Simulation summary

Crystal & System & Theory & Remark & Bader charge of Ru (ground state) [e] & Bader charge of Ru (with the core hole, counting its charge) [e] \\
\hline
(2×2)-O/Ru(0001) (0.25 ML, hcp hollow) & surface Ru atom (bonded to 9 Ru, and to C of the adsorbate; 1.1 Å below the adsorbate-free surface's top heavy atom) beside reacted COS (split into CO (on Ru) and S (on Ru)), adsorbed at a surface density of 0.99 × 10¹⁴ per cm² & r2SCAN on r2SCAN+rVV10 geometries & other products may be lower & 0.11 & -0.20 \\